[LAK + defect scattering theory] LaSi2 (space group I41/amd), interstitial N (remark: not checked against measurements; another form has nearly the same energy): Tr(Δρ_0)/(3c) (c → 0) = 18.4 μΩ cm per at.%
[r²SCAN+rVV10] Ni_6 cluster on α-cristobalite SiO2(101) functionalized with F at 4.9 per nm², lowest heaped or upright form: minimum Ni-Ni interatomic distance in the cluster = 2.27 angstrom, shortest distance to a surface O atom = 2.10 angstrom, cluster charge by Bader (QTAIM) partitioning = 0.74 e, net Hirshfeld spin moment of the cluster = 5.8 μ_B, E_adh (vs. isolated cluster at its as-adsorbed geometry, positive if bound) = 1.34 eV
[rev-vdW-DF2] gaseous La(C11H17)3 (C11H17 has SMILES CCc1c(C)c(C)[c-](C)c1C), from the crystal with space group P-1, 2 formula units per primitive cell: μ = 0.15 D, La-C bond length (avg.) = 2.919 angstrom
[RPBE ΔSCF on r²SCAN+rVV10 geometries] pristine ruthenium (0001) substrate, C atom (in CH3; bonded to 3 H, and to 3 Ru of the surface) of reacted Hf(MeCp)2Me(OMe) (split into C13H17HfO (on Ru) and CH3 (on Ru)), coverage 0.63 per nm² (remark: its lab check passed, but had no case like this; other products may be lower): C 1s binding energy (referenced to the Fermi level, calibrated to one measured line) = 284.31 eV
[r²SCAN+rVV10] Sb on B's site beside a vacancy of N in free-standing monolayer h-BN: most stable charge state for E_F at midgap = 0.00 e
[LAK on r²SCAN geometries] amorphous InGaZnO4 generated with a cooling rate of 3 K/ps, O atom (of a hydroxyl; neighbours Ga at 1.87 Å (which has 4 O), Zn at 2.01 Å (4 O); H at 0.969 Å; 0.97 Å from the defect) at interstitial H (charge -1; as a hydroxyl; nearest metals Ga at 2.4 Å, Zn at 2.5 Å, Zn at 2.9 Å, Zn at 2.9 Å and Ga at 3.1 Å) (remark: such values missed their lab check; a learned potential made the glass; metals trap two of the electrons, and in HSE06 such forms are almost never as stable as charge +1): C_Q (e²qQ/h) of ¹⁷O = -7.25 MHz, quadrupole asymmetry parameter η = 0.67
[RPBE//rev-vdW-DF2] HCl adsorbed on Co/Si-terminated CoSi(100) precovered with 8.5 Cl per nm², 1.17 nm² cell (remark: the same calculation in rev-vdW-DF2 missed its lab check on clean surfaces; the surface itself rearranges): adsorption energy, with more negative values meaning stronger binding = 0.06 eV
[rev-vdW-DF2//r²SCAN+rVV10] I-covered Cu(110) at a coverage of 5.6 I atoms/nm², starting from the clean surface, removal of one surface atom as CuI(g), 0.72 nm² cell (remark: not checked against measurements; an upper bound): E_rem, lowest value among the sites found, any ligands sourced from the surface = 3.77 eV
[r²SCAN+rVV10] a-MoO3 with 4.1 OH/nm² (Mo native oxide model), reaction Ru(tmm)(CO)3 → Ru(tmm)(CO)2* + CO (Ru(tmm)(CO)3 = tricarbonyl(trimethylenemethane)ruthenium) at a full inhibitor layer of (dimethylamino)trimethylsilane (bound by SiMe3(NMe2) + H* → SiC3H9* + C2H7N; 2.7 per nm²), 1.46 nm² cell (remark: not checked against measurements; one patch of a glass that a learned potential made): ΔE_TS (vs. separated reactants) = 1.53 eV, activation barrier relative to the adsorbed state = 2.04 eV, transition-state energy difference between the inhibited and uninhibited surfaces (inhibited − uninhibited, each at its best site) = 0.38 eV, energy change of reaction from isolated reactants to adsorbed products = 1.29 eV, reaction energy from the separated reactants to the separated products = 1.47 eV
[r²SCAN on r²SCAN+rVV10 geometries] amorphous Al2O3 with 7.2 OH per nm², S atom (bonded to H and C, and to Al of the surface) of intact adsorbed EtSH, coverage 0.90 per nm² (remark: one small patch, and a learned potential made the glass; the surface is metastable, as it has a lower form): ground-state partial charge on S from Bader analysis = -0.10 e, Q_Bader of S (final state, incl. core-hole charge) = -0.09 e, Bader electron gain ΔN of the adsorbate in response to core ionization (overestimates the transferred charge) = 0.13
[r2SCAN meta-GGA] Ga2O3 in the amorphous phase, 15 O atoms (those within 4 Å of the defect) at an O vacancy holding one H (charge -1; as H on metal; the missing O was bonded to 3 Ga; nearest metals Ga at 1.7 Å, Ga at 1.9 Å, Ga at 2.2 Å, Ga at 2.7 Å and Ga at 3.2 Å) (remark: not checked against measurements; a learned potential made the glass; metals trap two of the electrons, and in HSE06 such forms are almost never as stable as charge +1; without the cell's charged background, about 0.2 eV higher per unit of positive charge): average O 1s XPS binding-energy shift (initial-state approximation, referenced to the same atoms without the defect) = -0.19 eV
[PBE0-D3(BJ) on r²SCAN+rVV10 geometries] Si4O5N2 glass, reaction Si-N + HF → Si-F + H-N of one molecule with one Si-N bond, at one 1.84 Å bond picked for a low product, with the attacked Si bonded to 3 O and 1 N, and the leaving N to 3 Si at angles of 110° and 142° to the bond (remark: a learned potential made the glass): calculated E_g (Γ point, unreacted cell without the molecule) = 6.07 eV, calculated zone-center band gap of the supercell with the intact molecule next to the reaction site = 6.21 eV, calculated Γ-point band gap of the cell at the transition state = 6.03 eV, calculated Γ-point band gap of the product supercell = 6.39 eV
[r²SCAN+rVV10//rev-vdW-DF2] CH3C* on Ir(211), 1.09 nm² cell: average formation energy per adsorbate with respect to CH4 and H2 gases, 8.2 adsorbates/nm² = 1.12 eV, average formation energy per adsorbate with respect to CH4 and H2 gases, 9.1 adsorbates/nm² = 1.27 eV, average formation energy per adsorbate with respect to CH4 and H2 gases, 11.0 adsorbates/nm² = 1.59 eV
[rev-vdW-DF2] SiBrI2 adsorbed on Si-terminated C54-TiSi2(111): q_Bader(ads) = -0.49 e, ΔΦ upon adsorption (1 adsorbate per 1.36 nm²) = 0.47 eV, highest harmonic wavenumber of the adsorbate = 346 cm⁻¹
[B2GP-PLYP-D3(BJ)//ωB97X-D3(BJ)] gas-phase dissociation TiCp2 → TiCp + Cp (remark: not checked against measurements; a ground state's spin is unsure): BDE at 0 K = 4.90 eV
[B2GP-PLYP-D3(BJ)//ωB97X-D3(BJ)] gas-phase dissociative electron attachment e⁻ + SiMe3(iPr) → SiMe3 + iPr⁻ (remark: not checked against measurements): 0 K thermochemical limit for the reaction = 3.89 eV
[HSE06 hybrid DFT] 2H-WSe2 (space group P63/mmc), N_Se-Ta_W pair, 2H polytype, at the measured lattice, charge -1, Cs symmetry, local vibrational mode: the highest of 4: harmonic vibrational frequency = 603 cm⁻¹
[r²SCAN+rVV10] a single Cu adatom on Mo(110) with Zn in a quarter of its top layer (remark: the added element's arrangement is assumed): shortest interatomic distance to Zn at the equilibrium adsorption site (lowest in energy) = 2.36 angstrom, vertical distance above the outermost atom of the clean surface, at the minimum-energy site = 1.54 angstrom, Bader charge in the most favourable adsorption site = -0.27 e, adatom local spin magnetic moment, magnitude, by Hirshfeld analysis at the energetically most favourable site = 0.00 μ_B
[LAK on r²SCAN geometries] amorphous 1:2:1 indium-gallium-zinc oxide, O atom (bonded to 3 In and 1 Ga; 2.46 Å from the defect) at an O vacancy (charge 0; the missing O was bonded to 1 In, 2 Ga and 1 Zn; nearest metals Ga at 1.6 Å, In at 1.7 Å, Ga at 2.5 Å, Zn at 2.6 Å and In at 3.8 Å) (remark: such values missed their lab check; a learned potential made the glass): C_Q (e²qQ/h) of ¹⁷O = 1.75 MHz
[DD-PBE0 on HSE06 geometries] zinc-blende SiGe, V_Ge defect, an ordered alloy, charge -1, spin 1/2, about Cs symmetry (remark: a lower, rearranged state exists; the state is in doubt; the ground state is unsure): total spin-up minus spin-down population of the Ge atoms = 0.31 electrons, total spin-up minus spin-down population of the Si atoms = 0.69 electrons
[PBEsol on HSE06 geometries] Si-I, Al_Si-Zn_Si pair, charge 0, spin 1/2, about Cs symmetry, nucleus: Zn with 3 Si at 2.32 to 2.39 Å and 1 Al at 2.88 Å, part of the defect, 2.39 Å from the atom with the most spin (remark: the cell is far too small for this state): ⁶⁷Zn quadrupolar coupling constant C_Q = 55.3 MHz, N↑ − N↓ in the atom's Voronoi cell = 0.059 electrons
[ωB97X-D3(BJ)] gaseous MoClBr2, name: dibromochloromolybdenum: Mo-Cl internuclear distance = 2.233 angstrom, central atom–ligand distance d(Mo–Br) = 2.375 angstrom, angle between two Mo–Br bonds = 119 degrees, bond angle ∠(Br–Mo–Cl) = 120 degrees
[r²SCAN+rVV10] slab model of the tetragonal HfO2 (100) surface (P42/nmc, free-standing, 8 cation layers), indexed on a 3.6 × 3.6 × 5.2 Å cell, with 1 × (O replaced by 2 Cl) on each face per 37 Å² cell (remark: not checked against measurements; it may have no barrier to the lower form; only metastable): separation of cation layers 1 and 2 (layer 1 outermost, mean of the two faces) = 1.578 angstrom, separation of cation layers 2 and 3 (layer 1 outermost, mean of the two faces) = 1.886 angstrom, separation of cation layers 3 and 4 (layer 1 outermost, mean of the two faces) = 1.786 angstrom, separation of cation layers 4 and 5 (layer 1 outermost, mean of the two faces) = 1.775 angstrom
[r²SCAN+rVV10] amorphous WO3 surface bearing 4.1 OH groups per square nanometer, a model of the native oxide on W metal, reaction hexyne → C6H9* + H* (by C-H scission; hexyne = 3-hexyne), 1.46 nm² cell (remark: one patch of a glass that a learned potential made): length of the new H-O bond in the product = 0.97 angstrom, length of the new C-O bond in the product = 1.45 angstrom
[r2SCAN meta-GGA] substitutional Cl on the O site in amorphous In-Zn-O (In:Zn = 1:2), at an O site originally bonded to Zn at 2.02 Å, In at 2.09 Å, In at 2.13 Å, Zn at 2.22 Å, Fermi level at the conduction band minimum, against ½Cl2 and ½O2 (remark: a learned potential made the glass; not checked against measurements; one site in one model; may include the glass's own relaxation; the ion has left its site, so it's more like an interstitial near a neutral vacancy; in a larger cell the conduction band may take its electrons): E_f (q = -1) = 2.16 eV
[r2SCAN meta-GGA] Ge (space group Fd-3m), phosphorus replacing germanium at the Shockley partial of 90° character, Burgers vector 1/6⟨112⟩, line along ⟨110⟩, glide plane (111), core structure: glide set, with the double-period reconstruction, one defect per 16.1 Å of line: shortest bond length of P at the dislocation core in the +1 charge state = 2.36 angstrom, Löwdin charge on P at the dislocation core in charge state +1 = 0.09 e, separation between the most favourable binding site and the centre of the dislocation core in charge state +1 = 4.5 angstrom, percentage excess in Voronoi volume, in the pristine core, at its preferred site in charge state +1 = -5.8 %
[ωB97M-V//ωB97X-D3(BJ)] the gas-phase dissociation SiCl2⁺ → SiCl⁺ + Cl (remark: not checked against measurements): reaction energy for dissociation at 0 K = 2.04 eV
[transition-state theory on rev-vdW-DF2//r²SCAN+rVV10] bare TiN(100), reaction RuO4 → RuO4* (between the inhibitors) at a full inhibitor layer of acetylacetone (enol) (bound by Hacac → C5H7O2* + ½ H2; 3.4 per nm²), 1.78 nm² cell, gas at 10 Pa (remark: not checked against measurements; each molecule is taken to wait as the bound ion; from a constrained structure, not a true saddle; other bonds change too; the top may be a constrained point on the way into the layer; with estimated vibrations): log10(k_−1/s⁻¹) for the reverse step at 250 °C = -8.2
[harmonic transition-state theory on optB88-vdW//rev-vdW-DF2] surface step AlH(CH3)2I* + TiI3* → Al(CH3)2I* + TiHI3* on the aluminum-terminated (110) face of Al3Ti (remark: the same calculation in rev-vdW-DF2 missed its lab check on barriers; a bond is so stretched that an adsorbate may be little more than its pieces; the saddle is only one stage's, and another may be higher; the barrier may be far too high, as the path may not begin at the reactant's lowest pose; DFT didn't follow the whole path): 200 °C forward rate constant per site at unit coverages, log10(k/s⁻¹) = 8.3, 300 °C forward rate constant per site at unit coverages, log10(k/s⁻¹) = 9.0, 400 °C forward rate constant per site at unit coverages, log10(k/s⁻¹) = 9.5
[r2SCAN meta-GGA] the fcc Cu(111) / fcc Rh(111) junction, the lowest in energy of 3 small samples, listed from the bottom up, matched at 13:12 surface cells, strained by up to 1.1%, each crystal's close-packed rows turned from the last one's by 16°, with about 50% of the atoms exchanged at random between the two interfacial planes (remark: this method missed its lab check; the mixing is imposed, and needn't be stable; it has moments that may be an artifact): work of adhesion between Cu (bottom) and Rh (top), including the demixing energy = 3.04 J m⁻²
[HSE06 (partly with r²SCAN force constants) + T-matrix and Boltzmann transport] zinc-blende InP, Ta_In defect, charge +2, no free-carrier scattering, 1e20 defects/cm³ (remark: the same calculation in r2SCAN missed its lab check on dopants that give free carriers; the defect's scattering is probably a little low; from a small supercell, whose images affect the defect strongly): κ_L (300 K, boundary MFP 20 nm) = 3.59 W/(m·K), κ_L (300 K, boundary MFP 100 nm) = 7.48 W/(m·K), κ_L (300 K, boundary MFP 1000 nm) = 14.2 W/(m·K)
[HSE06 on r²SCAN geometries] amorphous In-Ga mixed oxide with a molar In-to-Ga ratio of 1:5, O atom (neighbours Ga at 1.78 Å (which has 3 O), In at 2.09 Å (6 O), In at 2.19 Å (6 O); 3.19 Å from the defect) at an O vacancy holding one H (charge 0; as H on metal; the missing O was bonded to 1 In and 2 Ga; nearest metals In at 1.9 Å, Ga at 2.0 Å, Ga at 2.3 Å, Ga at 3.2 Å and Ga at 3.6 Å) (remark: a learned potential made the glass; this form is never the stable one in HSE06): s-projected atomic spin population (PAW sphere) = 0.002 electrons, atomic p spin population (PAW sphere) = 0.042 electrons